Computed values

compound, space group, system, functional, remark, result
t-ZrO2:Zn (P42/nmc) with 3.12% Zn on the cation sublattice and 1.56% charge-compensating V_O on the O sublattice, -, "Zr31ZnO63 SQS supercell, one configuration, matched to the polar phase's (001) plane at 0% biaxial strain, own lowest-energy orientation", r2SCAN+rVV10, -, volume per cation site 33.82 Å³; mean in-plane stress (positive if tensile) 1.1 GPa
alpha-AlF3, R-3c, interstitial Zn, DD-RSH-CAM, a lower state may be missing; the host's gap may be too wide; this method missed its lab check, transition level above valence band (+2/+1) 9.87 eV; transition level below conduction band (+2/+1) 5.64 eV; transition level above valence band (+1/0) 10.92 eV; transition level below conduction band (+1/0) 4.60 eV
perovskite polymorph of SrTiO3, -, "(001) film at +1% biaxial strain, space group Ima2, pseudocubic axes a ≤ b, single domain at 0 K and fixed strain", GGA-PBEsol, "the same calculation in r2SCAN+rVV10 missed its lab check; a very soft mode makes the permittivity uncertain normal to the film; the cell is polar, so this may be a frozen ferroelectric's response; omits the quantum motion that keeps real SrTiO3 non-polar", lowest principal static permittivity 66.5; middle principal static permittivity 191; highest principal static permittivity 248
gas-phase reaction PH2(OSiMe3) → PH2 + OSiMe3, -, -, ωB97M(2)//PBE0-D3(BJ), not checked against measurements, bond dissociation enthalpy at 298 K 391.5 kJ/mol
initially clean a-HfO2 after O → 2 F exchange at 7.5 O sites per nm², -, "removal of one surface atom as HfF4(g), surface unit cell of 1.20 nm²", rev-vdW-DF2//r2SCAN+rVV10, "not checked against measurements; a rebuilt layer, which a real surface needn't reach; an upper bound; one patch of a glass that a learned potential made; the slab may be too thin", "removal energy (at the easiest site found, with any ligands taken from the surface) 2.68 eV"
Σ43 (335)[1-10] symmetric tilt grain boundary in CsCl-type NiAl, -, -, r²SCAN, not checked against measurements; a lower structure may exist; the cut leaves faces that lie above the crystal's plain ones; may depend on the cell's size, work of separation 3.71 J/m²
substitutional chlorine impurity (Cl_O) in amorphous InGaZnO4, -, "where the host O had bonds of 1.82 Å to Ga and 2.10 and 2.11 Å to In, Fermi level at the bottom of the conduction band, with respect to 1/2 Cl2 and 1/2 O2", r²SCAN, a learned potential made the glass; not checked against measurements; one site in one model, formation energy (charge +1) 0.89 eV; formation energy (charge -1) 2.81 eV
cubic indium monophosphide, F-43m, "indium–phosphorus divacancy, charge 0, atom: In with 3 P at 2.49 to 2.52 Å, 3.1 Å from the defect", r²SCAN, -, Bader charge of In (ground state) 0.77 e; change in the Bader charge of In (from the perfect crystal) -0.05 e
5-layer stack of WS2 in AbA CaC AbA BcB CaC stacking, -, "stacking written from the bottom layer up, anion sites capitalized", DFT-LDA, not checked against measurements, spacing between the facing atomic planes of layers 1 and 2 (from the bottom) 2.939 Å; spacing between the facing atomic planes of layers 2 and 3 (from the bottom) 2.944 Å; spacing between the facing atomic planes of layers 3 and 4 (from the bottom) 2.943 Å; spacing between the facing atomic planes of layers 4 and 5 (from the bottom) 2.937 Å
titanium trialuminide, I4/mmm, "iron substitutional on aluminum, energetically preferred inequivalent site, rich-limit μ set by the bulk elements or by vacancies forming spontaneously, secondary compounds excluded", PBEsol on r2SCAN geometries, not checked against measurements, "solution energy (Ti-rich, Fe from bulk Fe) 0.75 eV; solution energy (Al-rich, Fe from bulk Fe) 1.29 eV"
Ta adatom on the Al-terminated D0_22-Al3Ta(101) surface, -, "unreconstructed surface, lowest-energy termination", GGA-PBEsol, the same calculation in r2SCAN missed its lab check on pure metals' adatoms; its lowest form is Ta on Al's site plus Al adatom; a lower path may exist; this ideal face wouldn't be stable in equilibrium, "migration barrier (along [010]) 1.52 eV; activation energy of diffusion, formation plus migration (along [010], stoichiometric crystal at 300 °C) 1.77 eV; saddle-point energy relative to the unreconstructed defect (along [010]) 0.54 eV; migration barrier (across [010]) 2.43 eV; activation energy of diffusion, formation plus migration (across [010], stoichiometric crystal at 300 °C) 2.68 eV; saddle-point energy relative to the unreconstructed defect (across [010]) 1.45 eV"
interstitial Cu inside the layer in free-standing monolayer InSe, -, -, r2SCAN+rVV10, depends on the cell's size; the same atoms are lower as another defect; not checked against measurements, formation energy when neutral (from fcc Cu) 1.98 eV
pristine RuAl (110) facet, -, "N atom (bonded to 2 Ru and Al of the surface) of adsorbed atomic N, adsorbate coverage of 1.00 per nm²", PBEsol ΔSCF on r2SCAN+rVV10 geometries, "its lab check passed, but had no case like this", "core-level N 1s binding energy (from the Fermi level, calibrated to one measured line) 397.19 eV"
bare C54-TiSi2(001), -, "reaction HfCp2Cl2 → Hf(C5H5)2Cl* + Cl* (HfCp2Cl2 = dichlorobis(cyclopentadienyl)hafnium), 1.57 nm² cell", r2SCAN+rVV10, this method missed its lab check on barriers; the slab has a lower form, transition-state energy (relative to the separated reactants) -1.80 eV
amorphous In-Ga-Zn oxide (In:Ga:Zn = 1:3:2), -, "O atom (bonded to 1 In, 2 Ga and 1 Zn; 3.13 Å from the defect) at interstitial H (charge -1; as H on metal; nearest metals Zn at 1.7 Å, Zn at 2.1 Å, Ga at 2.5 Å, In at 3.2 Å and Zn at 3.4 Å)", HSE06 on r2SCAN geometries, such values missed their lab check; a learned potential made the glass; usually not the lowest form at this charge, quadrupole coupling C_Q of ¹⁷O -2.96 MHz
the aqueous half-reaction [VO(OH)2(H2O)2] + H2O + H⁺ + e⁻ ⇌ [V(OH)3(H2O)3], -, -, PBE0-D3(BJ)/SMD//B3LYP-D4 with 12 explicit outer waters, the method's mean absolute error on like measurements is 0.19 V, standard reduction potential vs SHE 0.32 V